DFT results

aminated monoclinic HfO2(001), with 3.8 bridging NH2 and 3.8 bridging OH per nm², then modified (NH2 replaced by Cl: 3.8 per nm²), recoil ejection of HfCl from the surface, kick along the outward normal to the entire HfCl group with the ligands it shares with neighbours, 5 Hf–O and 1 Cl–Hf surface bonds, Hf 2.26 Å beneath the top atom, cell area 1.06 nm², 0 K by r2SCAN molecular dynamics (remark: not checked against measurements) -> outward translational energy of desorbed HfClO(OH) (estimated, 16.96 eV recoil) 3.26 eV, outward translational energy of desorbed HfClO(OH) (estimated, 28.27 eV recoil) 14.48 eV